DFT results

[DFT (r2SCAN)] Be2AlF7 (P-4m2): crystal density = 2.57 g/cc, energy relative to competing phases = 65 meV per atom, cohesive energy = 5.32 eV per atom
[DFT (r2SCAN)] Mn2RhHg (I4/mmm): crystal density = 10.88 g/cc, cohesive energy = 3.28 eV per atom, total DOS at the Fermi energy = 0.284 per eV per atom
[DFT (PBE)] NaErCl₄ (P2/c): crystal density = 3.24 g/cc, energy relative to competing phases = 1 meV per atom
[DFT (r2SCAN)] Ti₄N₅ (C2/m): crystal density = 4.67 g/cc, energy relative to competing phases = 23 meV per atom, cohesive energy = 6.48 eV per atom, total DOS at the Fermi energy = 0.21 per eV per atom
[DFT (PBE)] KMnBr₂Cl₂ (R-3): crystal density = 2.91 g/cc, energy relative to competing phases = 16 meV per atom, cohesive energy = 2.93 eV per atom
[r2SCAN+rVV10] Mg₇Fe₄O₈(OH)₁₀ (Cm): crystal density = 3.40 g/cc, energy relative to competing phases = 37 meV per atom, cohesive energy = 4.69 eV per atom
[DFT (r2SCAN)] NaBaTa₂O₆ (P6₃/mmc): crystal density = 7.57 g/cc, energy relative to competing phases = 66 meV per atom, cohesive energy = 6.58 eV per atom, total DOS at the Fermi energy = 0.19 per eV per atom
[DFT (r2SCAN)] La₂Pt₃Si (P-1): crystal density = 11.46 g/cc, energy relative to competing phases = 34 meV per atom, cohesive energy = 6.14 eV per atom, total DOS at the Fermi energy = 0.48 per eV per atom
[DFT (r2SCAN)] KNaO (P4/nmm): crystal density = 2.67 g/cc, energy relative to competing phases = 2 meV per atom, cohesive energy = 2.85 eV per atom
[DFT (r2SCAN)] TlV2O5 (P4/n): crystal density = 4.60 g/cc, energy relative to competing phases = 15 meV per atom, cohesive energy = 5.51 eV per atom
[DFT (r2SCAN)] Li2TlBO4 (I-42m): crystal density = 6.23 g/cc, energy relative to competing phases = 55 meV per atom, cohesive energy = 4.74 eV per atom
[DFT (r2SCAN)] Co₂Ir₃Pd₃ (P-3m1): crystal density = 15.26 g/cc, cohesive energy = 5.37 eV per atom, total DOS at the Fermi energy = 0.832 per eV per atom
[DFT (r2SCAN)] Be₉Al₂As₈ (P-4): crystal density = 3.91 g/cc, cohesive energy = 3.62 eV per atom
[DFT (r2SCAN)] Si₂ON₂ (Cmc2₁): crystal density = 2.80 g/cc, energy relative to competing phases = -26 meV per atom, cohesive energy = 6.18 eV per atom; vs experimental value: density 2.84 g/cm³ (sinoite)
[DFT (r2SCAN)] CsV₃Sb₄As (P6/mmm): crystal density = 5.79 g/cc, energy relative to competing phases = 77 meV per atom, total DOS at the Fermi energy = 0.57 per eV per atom
[DFT (r2SCAN)] Li₁₀Cu₂BN₅ (R-3m): crystal density = 2.56 g/cc, energy relative to competing phases = 47 meV per atom, cohesive energy = 3.53 eV per atom